DFT results

[DFT-HSE06] trivalent Si (bonded to one Ge, one O and one Si) with added Br near the interface of the HfO2/SiO2 gate dielectric with strained Si0.75Ge0.25(001) lattice-matched to Si, interface 1 (upper (001) face of Si0.75Ge0.25 under SiO2), 0.6 Å into Si0.75Ge0.25 (remark: one site in one model; the site was built around H, so may be tight; a lower structure may be missing; not checked against measurements): E_bind of Br (isolated-atom reference, positive = stable against loss of the atom), same charge 0 with and without the atom = 2.93 eV, Eb vs. free Br atom (EF = EV of Si0.75Ge0.25, positive when bound) = 2.66 eV, Br binding energy relative to the gas-phase atom (positive when bound, EF midway between the VBM and CBM of Si0.75Ge0.25) = 2.93 eV, Br removal energy referenced to the free atom at EF = Ev + Eg of Si0.75Ge0.25 (positive if bound) = 2.93 eV